## distorted cubic TaN(100), bare, bis(acetylacetonato)dioxomolybdenum adsorbed, 1.54 nm² surface unit cell
r2SCAN+rVV10 results
remark: a structure isn't fully relaxed; crowded by its periodic images; the adsorbed molecule has a nearly broken bond; the ideal slab's distortion is peculiar to this cell
minimum O(molecule)–Ta(surface) distance: 1.82 Å
minimum Mo(molecule)–N(surface) distance: 2.15 Å
minimum C(molecule)–Ta(surface) distance: 2.34 Å
largest relative Mo–O bond length change (elongation) in the adsorbed molecule: 111 %
net molecular charge in the adsorbed state (Bader partitioning): -2.90 e